DFT results

| formula | space group | case | functional | result |
|---|---|---|---|---|
| Ru3Co2 intermetallic | I4/mmm | under uniaxial strain of +1.2% in the [001] direction | DFT-PBEsol | density of states within about 0.2 eV of the Fermi level 1.306 states/eV per atom; spin polarisation near the Fermi level -7.31 %; largest spin moment on one atom 1.194 μB; magnetocrystalline anisotropy (positive for an easy axis) -0.023 meV/atom; magnetocrystalline anisotropy per volume (positive for an easy axis) -0.306 MJ/m³; orbital moment of the most magnetic element 0.050 μB |
| TaCo4Ga3 | I4/mmm | - | r2SCAN+SOC | density of states within about 0.2 eV of the Fermi level 0.288 states/eV per atom; largest spin moment on one atom 0.794 μB; largest orbital moment on one atom, in size 0.023 μB |